Calculated properties

## 4H-carborundum, (C_i + B_C) complex, 4H polytype, charge 0, spin 1/2, on the quasi-cubic site of C, about Cs symmetry, nucleus: C with 4 Si at 1.84 to 1.91 Å, 2.62 Å from the atom with the most spin, mean of 2 alike
PBEsol on HSE06 geometries results
remark: this charge is never the stable one
isotropic ¹³C hyperfine coupling a: 18.2 MHz
axial ¹³C hyperfine coupling b (A∥ = a + 2b): 2.51 MHz
net spin on the atom (in its Voronoi cell): 0.027 electrons

## diamond (carbon), Cu_C defect, charge +1, spin 1, about C3v symmetry, nucleus: C with 4 C at 1.52 to 1.55 Å and 1 Cu at 2.48 Å, 2.48 Å from the atom with the most spin, mean of 3 alike
r2SCAN on HSE06 geometries results
remark: in a test radical the isotropic part was over 25% off the all-electron value
isotropic ¹³C hyperfine coupling a: -6.45 MHz
axial ¹³C hyperfine coupling b (A∥ = a + 2b): 0.86 MHz